First-principles data

Boltzmann equation in r2SCAN predicts that MoN2 [P63/mmc] (temperature: 300) has a mean lattice thermal conductivity in r2SCAN at 300 K of 129.2 W/(m K), a lattice thermal conductivity in its worst direction at 300 K by the Boltzmann equation in r2SCAN of 124.90 W/(m K), a ratio of the best direction's lattice thermal conductivity to the worst's at 300 K by the Boltzmann equation in r2SCAN of 1.10, a mean width of the phonons, as a share of their frequency, at 300 K by the Boltzmann equation in r2SCAN of 0.2 % and a share of the lattice thermal conductivity that is tunnelling between modes at 300 K by the Boltzmann equation in r2SCAN of 0.0 %.

Boltzmann equation in r2SCAN predicts that orthorhombic Li2BeO2 [Pbcn] (temperature: 300) has a mean lattice thermal conductivity in r2SCAN at 300 K of 7.51 W/(m K), a lattice thermal conductivity in its worst direction at 300 K by the Boltzmann equation in r2SCAN of 6.38 W/(m K), a ratio of the best direction's lattice thermal conductivity to the worst's at 300 K by the Boltzmann equation in r2SCAN of 1.44 and a share of the lattice thermal conductivity that is tunnelling between modes at 300 K by the Boltzmann equation in r2SCAN of 13 %.

Boltzmann equation in r2SCAN predicts that monoclinic Rb2Li2HfSe4 [C2/m] has a mean lattice thermal conductivity in r2SCAN at 300 K of 1.6 W/(m K).

Boltzmann equation in r2SCAN predicts that Li2SrHfF8 [I-4] (temperature: 300) has a mean lattice thermal conductivity in r2SCAN at 300 K of 2.5 W/(m K), a lattice thermal conductivity in its worst direction at 300 K by the Boltzmann equation in r2SCAN of 2.45 W/(m K), a ratio of the best direction's lattice thermal conductivity to the worst's at 300 K by the Boltzmann equation in r2SCAN of 1.03, a mean width of the phonons, as a share of their frequency, at 300 K by the Boltzmann equation in r2SCAN of 3.1 % and a share of the lattice thermal conductivity that is tunnelling between modes at 300 K by the Boltzmann equation in r2SCAN of 16 %.

Boltzmann equation in r2SCAN gives orthorhombic ScSbO4 [Cmmm] a mean lattice thermal conductivity in r2SCAN at 300 K of 34.9 W/(m K).

Boltzmann equation in r2SCAN gives YMg2ZnN3 [P63/mmc] (temperature: 300) a mean lattice thermal conductivity in r2SCAN at 300 K of 12.7 W/(m K), a lattice thermal conductivity in its worst direction at 300 K by the Boltzmann equation in r2SCAN of 8.18 W/(m K), a ratio of the best direction's lattice thermal conductivity to the worst's at 300 K by the Boltzmann equation in r2SCAN of 1.82, a mean width of the phonons, as a share of their frequency, at 300 K by the Boltzmann equation in r2SCAN of 1.4 % and a share of the lattice thermal conductivity that is tunnelling between modes at 300 K by the Boltzmann equation in r2SCAN of 2 %.

Boltzmann equation in r2SCAN predicts that monoclinic Ra2LaTaO6 [C2/m] (temperature: 300) has a mean lattice thermal conductivity in r2SCAN at 300 K of 1.13 W/(m K).

Boltzmann equation in r2SCAN gives trigonal Cu2CoRhO4 [P-3m1] (temperature: 300) a mean lattice thermal conductivity in r2SCAN at 300 K of 65.0 W/(m K), a lattice thermal conductivity in its worst direction at 300 K by the Boltzmann equation in r2SCAN of 61.37 W/(m K), a ratio of the best direction's lattice thermal conductivity to the worst's at 300 K by the Boltzmann equation in r2SCAN of 1.09, a mean width of the phonons, as a share of their frequency, at 300 K by the Boltzmann equation in r2SCAN of 1.0 % and a share of the lattice thermal conductivity that is tunnelling between modes at 300 K by the Boltzmann equation in r2SCAN of 0.0 %.

Boltzmann equation in r2SCAN gives RhAsS [Pca21] (temperature: 300) a mean lattice thermal conductivity in r2SCAN at 300 K of 28.4 W/(m K).

Boltzmann equation in r2SCAN predicts that Mg2PbP2 [P-3m1] (temperature: 300) has a mean lattice thermal conductivity in r2SCAN at 300 K of 1.72 W/(m K), a lattice thermal conductivity in its worst direction at 300 K by the Boltzmann equation in r2SCAN of 1.27 W/(m K), a ratio of the best direction's lattice thermal conductivity to the worst's at 300 K by the Boltzmann equation in r2SCAN of 1.54, a mean width of the phonons, as a share of their frequency, at 300 K by the Boltzmann equation in r2SCAN of 3.3 % and a share of the lattice thermal conductivity that is tunnelling between modes at 300 K by the Boltzmann equation in r2SCAN of 8 %.

Boltzmann equation in r2SCAN gives LiNbO3-type ZnTiO3 [R3c] (temperature: 300) a mean lattice thermal conductivity in r2SCAN at 300 K of 5.3 W/(m K).

Boltzmann equation in r2SCAN gives tetragonal ZnIn2SnN4 [I-42m] (temperature: 300) a mean lattice thermal conductivity in r2SCAN at 300 K of 49.3 W/(m K), a lattice thermal conductivity in its worst direction at 300 K by the Boltzmann equation in r2SCAN of 48.82 W/(m K), a ratio of the best direction's lattice thermal conductivity to the worst's at 300 K by the Boltzmann equation in r2SCAN of 1.03, a mean width of the phonons, as a share of their frequency, at 300 K by the Boltzmann equation in r2SCAN of 0.4 % and a share of the lattice thermal conductivity that is tunnelling between modes at 300 K by the Boltzmann equation in r2SCAN of 0.0 %.

Boltzmann equation in r2SCAN gives Zr3GeO8 [P-43m] (temperature: 300) a mean lattice thermal conductivity in r2SCAN at 300 K of 7.7 W/(m K).

Boltzmann equation in r2SCAN predicts that CaGaF5 [C2/c] (temperature: 300) has a mean lattice thermal conductivity in r2SCAN at 300 K of 2.71 W/(m K).

Boltzmann equation in r2SCAN gives monoclinic RuAsTe [P21/c] (temperature: 300) a mean lattice thermal conductivity in r2SCAN at 300 K of 22.0 W/(m K).

Boltzmann equation in r2SCAN predicts that pyroxene-type BiGaO3 has a mean lattice thermal conductivity in r2SCAN at 300 K of 2.87 W/(m K).

Boltzmann equation in r2SCAN predicts that cubic Pb2Sm2O7 [Fd-3m] (temperature: 300) has a mean lattice thermal conductivity in r2SCAN at 300 K of 5.69 W/(m K), a lattice thermal conductivity in its worst direction at 300 K by the Boltzmann equation in r2SCAN of 5.69 W/(m K), a ratio of the best direction's lattice thermal conductivity to the worst's at 300 K by the Boltzmann equation in r2SCAN of 1.00, a mean width of the phonons, as a share of their frequency, in r2SCAN at 300 K of 3.9 % and a share of the lattice thermal conductivity that is tunnelling between modes at 300 K by the Boltzmann equation in r2SCAN of 9 %.

Boltzmann equation in r2SCAN predicts that orthorhombic Cs2TiO3 [Cmce] (temperature: 300) has a mean lattice thermal conductivity in r2SCAN at 300 K of 1.03 W/(m K), a lattice thermal conductivity in its worst direction at 300 K by the Boltzmann equation in r2SCAN of 0.68 W/(m K), a ratio of the best direction's lattice thermal conductivity to the worst's at 300 K by the Boltzmann equation in r2SCAN of 2.49, a mean width of the phonons, as a share of their frequency, at 300 K by the Boltzmann equation in r2SCAN of 5.1 % and a share of the lattice thermal conductivity that is tunnelling between modes at 300 K by the Boltzmann equation in r2SCAN of 18 %.

Boltzmann equation in r2SCAN gives half-Heusler TiNiGe (temperature: 300) a mean lattice thermal conductivity in r2SCAN at 300 K of 26.0 W/(m K).

Boltzmann equation in r2SCAN gives monoclinic ThTa2O7 [C2/m] a mean lattice thermal conductivity in r2SCAN at 300 K of 2.92 W/(m K).

Boltzmann equation in r2SCAN predicts that Ba2AlTaO6 [Fm-3m] (temperature: 300) has a mean lattice thermal conductivity in r2SCAN at 300 K of 8.9 W/(m K), a lattice thermal conductivity in its worst direction at 300 K by the Boltzmann equation in r2SCAN of 8.90 W/(m K), a ratio of the best direction's lattice thermal conductivity to the worst's at 300 K by the Boltzmann equation in r2SCAN of 1.00, a mean width of the phonons, as a share of their frequency, at 300 K by the Boltzmann equation in r2SCAN of 1.7 % and a share of the lattice thermal conductivity that is tunnelling between modes at 300 K by the Boltzmann equation in r2SCAN of 4 %.

Boltzmann equation in r2SCAN gives tetragonal SrAu2O4 [I41/a] a mean lattice thermal conductivity in r2SCAN at 300 K of 14.69 W/(m K).

Boltzmann equation in r2SCAN predicts that cubic Ba2TiSnO6 [Fm-3m] (temperature: 300) has a mean lattice thermal conductivity in r2SCAN at 300 K of 8.2 W/(m K).

Boltzmann equation in r2SCAN predicts that LaNbO4 [P21/c] (temperature: 300) has a mean lattice thermal conductivity in r2SCAN at 300 K of 3 W/(m K), a lattice thermal conductivity in its worst direction at 300 K by the Boltzmann equation in r2SCAN of 2.35 W/(m K), a ratio of the best direction's lattice thermal conductivity to the worst's at 300 K by the Boltzmann equation in r2SCAN of 1.54, a mean width of the phonons, as a share of their frequency, in r2SCAN at 300 K of 2.7 % and a share of the lattice thermal conductivity that is tunnelling between modes at 300 K by the Boltzmann equation in r2SCAN of 18 %.

Boltzmann equation in r2SCAN predicts that Rb2YbBeI6 [Cmc21] (temperature: 300) has a mean lattice thermal conductivity in r2SCAN at 300 K of 0.22 W/(m K), a lattice thermal conductivity in its worst direction at 300 K by the Boltzmann equation in r2SCAN of 0.20 W/(m K), a ratio of the best direction's lattice thermal conductivity to the worst's at 300 K by the Boltzmann equation in r2SCAN of 1.25, a mean width of the phonons, as a share of their frequency, at 300 K by the Boltzmann equation in r2SCAN of 7.9 % and a share of the lattice thermal conductivity that is tunnelling between modes at 300 K by the Boltzmann equation in r2SCAN of 44 %.

Boltzmann equation in r2SCAN predicts that orthorhombic SrBeF4 [Pna21] (temperature: 300) has a mean lattice thermal conductivity in r2SCAN at 300 K of 1.14 W/(m K), a lattice thermal conductivity in its worst direction at 300 K by the Boltzmann equation in r2SCAN of 1.08 W/(m K), a ratio of the best direction's lattice thermal conductivity to the worst's at 300 K by the Boltzmann equation in r2SCAN of 1.12, a mean width of the phonons, as a share of their frequency, at 300 K by the Boltzmann equation in r2SCAN of 5.9 % and a share of the lattice thermal conductivity that is tunnelling between modes at 300 K by the Boltzmann equation in r2SCAN of 43 %.

Boltzmann equation in r2SCAN predicts that cubic NaCdSb [F-43m] (temperature: 300) has a mean lattice thermal conductivity in r2SCAN at 300 K of 2.05 W/(m K), a lattice thermal conductivity in its worst direction at 300 K by the Boltzmann equation in r2SCAN of 2.05 W/(m K), a ratio of the best direction's lattice thermal conductivity to the worst's at 300 K by the Boltzmann equation in r2SCAN of 1.00, a mean width of the phonons, as a share of their frequency, at 300 K by the Boltzmann equation in r2SCAN of 2.8 % and a share of the lattice thermal conductivity that is tunnelling between modes at 300 K by the Boltzmann equation in r2SCAN of 2 %.

Experiment gives TiO2 (phase not stated) a thermal conductivity of 0.09 W/(cm K), or 9 W/(m K) (273 K). Boltzmann equation in r2SCAN predicts that TiO2-II (temperature: 300) has a mean lattice thermal conductivity in r2SCAN at 300 K of 7.6 W/(m K), a lattice thermal conductivity in its worst direction at 300 K by the Boltzmann equation in r2SCAN of 5.42 W/(m K), a ratio of the best direction's lattice thermal conductivity to the worst's at 300 K by the Boltzmann equation in r2SCAN of 1.68, a mean width of the phonons, as a share of their frequency, at 300 K by the Boltzmann equation in r2SCAN of 2.7 % and a share of the lattice thermal conductivity that is tunnelling between modes at 300 K by the Boltzmann equation in r2SCAN of 10 %.

Boltzmann equation in r2SCAN gives CuAl4Sb3Te2 [I-4m2] (temperature: 300) a mean lattice thermal conductivity in r2SCAN at 300 K of 15.1 W/(m K).

Boltzmann equation in r2SCAN predicts that tetragonal BePd2S3 [I-4m2] (temperature: 300) has a mean lattice thermal conductivity in r2SCAN at 300 K of 39.7 W/(m K).

Boltzmann equation in r2SCAN gives tetragonal ScIn(PO4)2 [I-4m2] a mean lattice thermal conductivity in r2SCAN at 300 K of 9.5 W/(m K).

Boltzmann equation in r2SCAN predicts that orthorhombic Sr2LaAlO5 [Pna21] (temperature: 300) has a mean lattice thermal conductivity in r2SCAN at 300 K of 1.8 W/(m K), a lattice thermal conductivity in its worst direction at 300 K by the Boltzmann equation in r2SCAN of 1.69 W/(m K), a ratio of the best direction's lattice thermal conductivity to the worst's at 300 K by the Boltzmann equation in r2SCAN of 1.17, a mean width of the phonons, as a share of their frequency, at 300 K by the Boltzmann equation in r2SCAN of 3.7 % and a share of the lattice thermal conductivity that is tunnelling between modes at 300 K by the Boltzmann equation in r2SCAN of 32 %.